Simulation summary

a-In–Ga–Zn–O with cation ratio In:Ga:Zn = 2:3:1, O vacancy with one H 6.0 Å away (charge 0; as H on metal; the missing O was bonded to 1 In and 2 Ga; the metals nearest to the vacant site are In at 2.0 Å, Zn at 2.2 Å, Ga at 2.5 Å, Ga at 3.0 Å and In at 3.1 Å) / HSE06 on r2SCAN geometries (remark: not checked against measurements; a learned potential made the glass; this form is never the stable one in HSE06) / standard deviation σ of the entire In, Ga and H hyperfine pattern in ESR 471.1 mT / second-moment width √M2 of the full In, Ga and H ESR hyperfine envelope omitting the nucleus with the largest share of M2 23.2 mT / participation ratio P of the spin distribution (~170-atom cell, whole cell = 1) 0.033